DFT results

HSE06 gives a (100)-oriented surface of Ag2HgI2S (space group #36) (film 13.6 angstroms in thickness) a mean nearest-neighbor separation of 2.582 angstrom, a separation of the film's two opposite outermost atomic planes of 11.66 angstrom and a closest atom–atom distance of 2.389 angstrom. LAK gives Ga(Al) in Al2BeN4Si (space group #121) (1-in-16 replacement) (remark: doubtful: it includes the strain energy of another functional's geometry) a substitution energy of 1.93 eV. PBEsol gives a (0001)-oriented surface of rhombohedral FNdO (space group #166) (film 6.5 angstroms in thickness) an ionization potential of 4.12 eV. WC+SOC predicts that Na substituting for Cd in CdO (space group Fm-3m) (12.5% Na) has an electronic density of states near the Fermi level (within about 0.4 eV) of 0.542 states/eV per atom. r2SCAN+SOC gives a (001)-oriented surface of beta-LiSn (film 17.1 angstroms in thickness) an electronic density of states near the Fermi level (within about 0.2 eV) of 0.361 states/eV per atom. HSE06 gives Ta(Sn) in fluorite-type PtSn2 (space group #225) (1-in-16 replacement) an electronic density of states near the Fermi level (within about 0.4 eV) of 0.306 states/eV per atom. LDA predicts that v(Ni)^0 (13-fold site) in Ni5Si2 (space group #66) (simulation box of 28 atoms) has an electronic density of states near the Fermi level (within about 0.4 eV) of 0.579 states/eV per atom. BLYP gives CoGeV (space group #62) (remark: doubtful: it includes the strain energy of another functional's geometry) a formation energy from the elements of -0.12 eV per atom. PBEsol predicts that AlCo2Fe2 (space group #166) has a net magnetization of 1.48 μ_B/atom. SOGGA gives Bi(Sn) in Mg2ScSn (space group #123) (1-in-8 replacement) (remark: doubtful: it includes the strain energy of another functional's geometry) a substitution energy of 0.50 eV. r2SCAN+SOC gives S substituting for P (next to 3 Hf and 3 Zr) in HfZr3Sb2P2 (space group P3m1) (1 in 8) an electronic density of states near the Fermi level (within about 0.4 eV) of 0.267 states/eV per atom. HSE06 gives a (110)-oriented surface of InY2Zn (space group #123) (film 7.6 angstroms in thickness) a work function φ of 3.72 eV. LDA gives the (101) surface of ScCuOS (space group P4/nmm) (6.6 Å film) an ionization potential of 4.54 eV. PET-OMAD-S (machine-learned potential) gives Al(i)^0 in Al6AuBa (space group #123) (32-atom simulation cell, with respect to the elemental phases) an E_f of 0.96 eV. vdW-DF2 predicts that CrKO8S2 (space group #147) has a largest local spin magnetic moment μ_spin of 2.694 μB. HSE06 predicts that Cd(K) in orthorhombic KNbO3 (1-in-6 replacement) has a calculated max. energy gap near EF of 3.075 eV and a calculated HOMO-LUMO gap of 0.000 eV.